First-principles data

We ran r²SCAN+rVV10 on rutile TiO2 with 1 La for Ti and 1 Sb for Ti in 16 formula units (lowest arrangement found, stress-free, space group P1) (remark: not checked against measurements; the rutile cell is partly reconstructed; the rutile cell can't hold a distortion that may lower it) and found that its ECoN(Sb) is 6, its maximum Sb displacement from the ideal position is 0.05 Å, its average distance from La to its bonded neighbors is 2.313 Å, its shortest La–ligand distance is 2.249 Å, its ECoN(La) is 6.1 and its maximum La displacement from the ideal position is 0.41 Å.